Calculated properties

| Formula | System | Functional | Remark | Result |
|---|---|---|---|---|
| h-boron nitride | C–vacancy defect pair (C_N–Vac_B), at the measured lattice, charge -1, spin 1/2, about C1 symmetry, nucleus: B with 3 N at 1.46 to 1.59 Å, 3.06 Å from the atom with the most spin | r2SCAN on HSE06 geometries | a lower, rearranged state exists | quadrupole coupling eQVzz/h of ¹¹B 3.17 MHz; net spin on the atom (in its Voronoi cell) 0.019 electrons |
| 4H-silicon carbide | B–Mg defect pair (B_Si–Mg_Si), 4H polytype, charge -1, spin 1, on the quasi-cubic site of Si and the quasi-cubic site of Si, about C1 symmetry, nucleus: B with 4 C at 1.67 to 1.78 Å, part of the defect, 1.67 Å from the atom with the most spin | PBEsol on HSE06 geometries | the ground state is unsure; the sign means little, as η is near 1 | quadrupole coupling eQVzz/h of ¹¹B -0.52 MHz |
| sinoite (disilicon dinitride oxide) | Al–B defect pair (Al_Si–B_Si), charge 0, spin 1, about C1 symmetry, nucleus: B with 1 O at 1.44 Å and 3 N at 1.54 to 1.66 Å, part of the defect, 1.58 Å from the atom with the most spin | r2SCAN on HSE06 geometries | - | quadrupole coupling eQVzz/h of ¹¹B 0.82 MHz; net spin on the atom (in its Voronoi cell) -0.026 electrons |